First-principles data

A freestanding sheet of Hf₄S₁₀Zr [C2/m] (1L) was studied in SevenNet-0+D3(BJ) (machine-learned potential), where its formation enthalpy equals -1.6 eV atom⁻¹.

A freestanding sheet of Ge₃O₄Sn was studied in BLYP (remark: doubtful: it includes the strain energy of another functional's geometry), where its mixing enthalpy ΔH_mix with respect to SnO and GeO in the same 2D structure equals 2.085 meV atom⁻¹.

Within SevenNet-0+D3(BJ) (machine-learned potential), the (100) surface of CsRbGa2S4 [C2] (17.7 Å film) is found to have a γ_surf of 0.3 J m⁻².

Cd₂SeTe [P3m1] was studied in PBEsol, where its lattice parameter along the a axis equals 4.450 Å and its unit-cell edge length c equals 7.284 Å.

A (101̄0)-oriented surface of greenockite (CdS) (14.6-Å-thick slab) was studied in Stillinger-Weber (force field), where its γ_surf equals 0.8 J m⁻².

Within vdW-DF-cx, SnSiO4 [P-421m] is found to have a calculated Eg (direct) of 2.146 eV.

CGe₇ [Cm] was studied in vdW-DF, where its average DOS within approximately ±0.4 eV of the Fermi level equals 0.112 states/eV per atom.

A freestanding sheet of Bi₂Sb₂Se₃Te₃ [C2/m] (1L) was studied in PBE+D3(BJ), where its ionization energy equals 5.3 eV.